First-principles data

| Formula | Case | Theory | Remark | Result |
|---|---|---|---|---|
| a free-standing (110) film of 8 cation layers cut from monoclinic (P21/c) Hf0.5Zr0.5O2 | Hf and Zr in alternate planes, with 3 HCl taken up on each face per 38 Å² cell | r2SCAN+rVV10 | not checked against measurements | surface energy (mean of both faces, relative to the crystal and free HCl at 0 K) -0.24 J/m2; energy relative to the bulk monoclinic (P21/c) phase and free HCl at 0 K -70.6 meV per cation; energy of the crystal that it was cut from relative to the bulk monoclinic (P21/c) phase 0.4 meV per cation; energy change from the bare film (per HCl taken up, negative if favorable) -1.623 eV |
| clean InSb (110) | reaction CBr4(g) → CBr3* + Br* (dissociative adsorption; CBr3 goes to the Sb atom and Br to the In atom) at two bonded surface atoms (bare In and bare Sb), 1.80 nm² cell | HSE06-D3(BJ)//r2SCAN+rVV10 | not checked against measurements | adsorption energy before reaction (negative if bound) -0.82 eV; reaction energy (from the separated reactants to the product) -2.53 eV |